Computed values

formula; symmetry; observed; functional; elastic-constant Debye temperature TD [K]
tetragonal ordered Hf0.5Ti0.5O2; I41md; -; HSE06 hybrid DFT; 580.8
orthorhombic Ti2NbIn; Cmcm; -; GGA-PBEsol; 351.9
monoclinic Rb3TlLa2In2O8; C2/m; -; MACE-MPA-0 (machine-learned potential); 280.0
RhPt5; Cmmm; -; GGA-PBEsol; 281.8
rhombohedral MgPtO3; R3c; -; GGA-PBEsol; 492.2
BaSr2CaSb2O; I4mm; -; r2SCAN meta-GGA; 238.3
orthorhombic Sn; Cmcm; Sn (white, I41/amd): Debye temperature = 195 K (calorimetric, low-temperature limit); PET-OMat-S (machine-learned potential); 173.6
InGaTeS5; P1; -; SevenNet-l3i5+D3(BJ) (machine-learned potential); 174.0
orthorhombic NbW4Mo; Amm2; -; GGA-PBEsol; 384.2
triclinic AgAu3Hg4S4; P-1; -; MACE-MPA-0 (machine-learned potential); 103.2
RuAg6Ir2; Immm; -; SevenNet-l3i5 (machine-learned potential); 180.3
orthorhombic La5CoAu2; Pbam; -; GGA-PBEsol; 136.1
monoclinic ScGe; P21/m; -; HSE06 hybrid DFT; 440.9
orthorhombic Zr2Al; Cmcm; -; GGA-PBEsol; 384.5
monoclinic Ga5NPAs3; Cm; -; PET-OMat-S+D3(BJ) (machine-learned potential); 376.5
Y3Ge2Si2; C2/m; -; GGA-PBEsol; 385.8